DFT results

Ru3Nb2Mg in P-3m1, (21-32) facet; r²SCAN; surface energy σ: 2.67 J m-2
Ag3SnTe4 in I-42m, neutral Ag vacancy, Ag-rich; r²SCAN; energy of formation: 0.89 eV
MoBi7Si8O28 in P1; r²SCAN (remark: the magnetic order is undecided); largest atomic magnetic moment: 1.66 μB; J_s: 0.06 T; lowest energy among non-FM spin configurations, referenced to FM: 0.0 meV per magnetic atom
NiTiY in P4/nmm; r²SCAN; mean atomic volume: 19.4 A^3/atom